We ran OFR2 on tetragonal Ni4PdPt3 (space group P4mm, no. 99) and found that its formation energy per atom is -0.1 eV atom⁻¹. When the (10-10) facet of hexagonal Al3PdIr2Zr3 (space group P-62m, no. 189) (film thickness 18.5 Å) is calculated with HSE06, the mean density of states in a window of roughly ±0.2 eV centred on EF is 0.442 states/eV per atom. We ran BEEF-vdW on the (001) facet of orthorhombic In2IrBa (space group Cmcm, no. 63) (film thickness 12.1 Å) and found that its work function φ is 3.7 eV. We ran HISS on the (100) facet of monoclinic Ti2Te3 (space group C2/m, no. 12) (film thickness 18.0 Å) (remark: doubtful) and found that its theoretical VBM–CBM gap is 0.5 eV. We ran PET-OMat-S (machine-learned potential) on hexagonal Zn6AgCu5Sr6 (space group P-6, no. 174) and found that its formation energy per atom is -0.1 eV atom⁻¹. When Cu2HfS2Se (space group C2/m) is calculated with PBEsol, the V/N is 19 Å^3/atom. When Cd substituting for Zn (site 1 of 2) in Zn2In2S5 (space group R3m) (1 in 8) is calculated with HSE06+D3(BJ), the theoretical largest energy gap near the Fermi level is 1.208 eV and the theoretical energy separation between the highest filled and lowest empty states is 1.208 eV. In the lab, undoped Zn2In2S5 (IIIa, R3m) shows a band gap of 2.62 eV (300 K, direct, E perpendicular to c, reflection). We ran HISS on the (10-11) facet of rhombohedral Co2Sb3 (space group R-3c, no. 167) (film thickness 10.5 Å) and found that its mean density of states in a window of roughly ±0.2 eV centred on EF is 0.439 states/eV per atom. We ran r2SCAN on tetragonal Au2Pt (space group I4/mmm, no. 139) and found that its lattice parameter a is 2.860 Å and its c is 12.25 Å. When substitutional Co (Co_V) in bcc V (1 out of 32) is calculated with r2SCAN, the mean density of states in a window of roughly ±0.4 eV centred on EF is 1.476 states/eV per atom. We ran mBEEF on cubic Rh4ScY3Te4 (space group P-43m, no. 215) and found that its V/N is 22 Å^3/atom. We ran HSE06 on Pb substituting for Ag in AgCu4Al3 (space group Pmma) (1 in 4) and found that its mean density of states in a window of roughly ±0.4 eV centred on EF is 0.195 states/eV per atom.